[ωB97M-V/SMD//B3LYP-D4] first intermediate in the aqueous cleavage of the Si-N bond of Si(OH)2-NH in the ring Si(OH)2NH(SiH2NH)3 (a cluster model of silicon nitride) by F⁻, 3 further explicit waters, etchant at 1 mol/L, associative path; at this point: adduct: Si-N Wiberg bond order (bond to the leaving group) = 0.73, q_IAO(central Si) = 1.80 e, IAO atomic charge on the departing N atom = -1.19 e, Si-F Wiberg bond order (new bond) = 0.37
[ωB97M-V/SMD//B3LYP-D4] first intermediate in the aqueous cleavage of the Si-N bond of Si(NH2)3-NHSiF3 (a cluster model of silicon nitride) by water, 3 further explicit waters, in pure water, associative path; at this point: adduct: Si-N Wiberg bond order (bond to the leaving group) = 0.66, q_IAO(central Si) = 1.72 e, IAO atomic charge on the departing N atom = -1.26 e, Si-O Wiberg bond order (new bond) = 0.34